tetragonal Zn2HgCdS4 [P-42m]; DFT-PBEsol; hole effective mass mh* harmonically averaged over directions 0.247 m₀; Voigt–Reuss–Hill shear modulus 23.83 GPa; Hill Young's modulus EH 64.13 GPa; C11 86.33 GPa; C12 58.64 GPa
monoclinic GaCdCuS3 [Cm]; DFT-PBEsol (remark: doubtful: the gap is so narrow that the bands may be inverted); hole effective mass mh* harmonically averaged over directions 0.196 m₀
Pb2AlNbO6 [Fm-3m]; MS-B86bl; hole effective mass mh* harmonically averaged over directions 0.440 m₀
cubic InYF6 [Fm-3m]; DFT-PBEsol (remark: doubtful); hole effective mass mh* harmonically averaged over directions 3.904 m₀
monoclinic ScSrTe3 [C2/m]; DFT-PBEsol (remark: doubtful); hole effective mass mh* harmonically averaged over directions 0.517 m₀
Cd3Se2Te [I-4m2]; vdW-DF-C09; hole effective mass mh* harmonically averaged over directions 0.138 m₀
tetragonal ZnBeGe2As4 [I-4]; GLLB-SC; hole effective mass mh* harmonically averaged over directions 0.154 m₀
hexagonal BiLiSr [P-6m2]; rMS-RPBEl (remark: doubtful: the gap is so narrow that the bands may be inverted); hole effective mass mh* harmonically averaged over directions 0.343 m₀
orthorhombic BiCdCaK2Sb [I2_12_12_1]; HISS (remark: doubtful); hole effective mass mh* harmonically averaged over directions 0.312 m₀
tetragonal TaHfYO6 [P4_2nm]; r²SCAN+D3(BJ)-ATM; hole effective mass mh* harmonically averaged over directions 2.358 m₀
tetragonal InPb2O3F [P4/nmm]; DFT-r2SCAN; hole effective mass mh* harmonically averaged over directions 0.806 m₀
Mg4Te3S [Cm]; DFT-r2SCAN; hole effective mass mh* harmonically averaged over directions 0.565 m₀; highest Γ-point phonon frequency of the simulation cell 309.0 cm⁻¹; MgTe–MgS mixing energy (P63mc endmembers as reference) 41.25 meV per atom
trigonal TiAsPO6F2 [P3m1]; r²SCAN+D3(BJ) (remark: doubtful); hole effective mass mh* harmonically averaged over directions 2.009 m₀
tetragonal SnZnBeSiP4 [I-4]; MGGAC; hole effective mass mh* harmonically averaged over directions 0.304 m₀
monoclinic LuSr2SbO6 [C2/m]; DFT-PBEsol (remark: doubtful: two programs disagree under PBEsol); hole effective mass mh* harmonically averaged over directions 1.382 m₀
trigonal Ta2KNaS4 [P-3m1]; DFT-r2SCAN; hole effective mass mh* harmonically averaged over directions 0.524 m₀
monoclinic In2HgCu2Se3S2 [Cm]; DFT-HSE06; hole effective mass mh* harmonically averaged over directions 0.304 m₀; Cu2HgIn2S5–Cu2HgIn2Se5 mixing energy (Cm endmembers as reference) 0.587 meV per atom
Rb5NaO2Te [P4/mmm]; mBEEF; hole effective mass mh* harmonically averaged over directions 2.853 m₀
orthorhombic Sn2RbCsF6 [Amm2]; DFT-r2SCAN; hole effective mass mh* harmonically averaged over directions 0.904 m₀
rhombohedral ZnSnSe2 [R3m]; EV93; hole effective mass mh* harmonically averaged over directions 0.404 m₀
rhombohedral Cs3TeO3F3 [R3]; DFT-PBEsol (remark: doubtful); hole effective mass mh* harmonically averaged over directions 9.239 m₀
tetragonal CdPb4S3Se2 [I4mm]; TASK; hole effective mass mh* harmonically averaged over directions 0.290 m₀
hexagonal CdKP [P6_3/mmc]; DFT-PBEsol; hole effective mass mh* harmonically averaged over directions 0.082 m₀; Voigt–Reuss–Hill shear modulus 21.68 GPa; Hill Young's modulus EH 53.37 GPa; C11 101.7 GPa; C12 39.38 GPa
tetragonal GaAlNi4Hf4Sb2 [I-4]; DFT-r2SCAN (remark: doubtful); hole effective mass mh* harmonically averaged over directions 0.628 m₀
triclinic Nb2Pd3O8 [P-1]; DFT-PBEsol (remark: doubtful); hole effective mass mh* harmonically averaged over directions 1.852 m₀
Al2Sn4O11 [P-1]; SCAN+rVV10 (remark: doubtful); hole effective mass mh* harmonically averaged over directions 3.904 m₀
trigonal SnSrSO6 [P312]; DFT-HSE06 (remark: doubtful); hole effective mass mh* harmonically averaged over directions 4.929 m₀
tetragonal AuCsS2 [P4/mbm]; DFT-r2SCAN; hole effective mass mh* harmonically averaged over directions 1.176 m₀
tetragonal Ag4NaBr5 [I4/mmm]; r²SCAN+D3(BJ)-ATM; hole effective mass mh* harmonically averaged over directions 0.727 m₀
Nb2MoO8 [P1]; optB86b-vdW; hole effective mass mh* harmonically averaged over directions 2.046 m₀
monoclinic SiWO5 [C2/c]; DFT-r2SCAN; hole effective mass mh* harmonically averaged over directions 3.228 m₀
rhombohedral Cd5Mg2Se2Te5 [R3m]; DFT-r2SCAN; hole effective mass mh* harmonically averaged over directions 0.310 m₀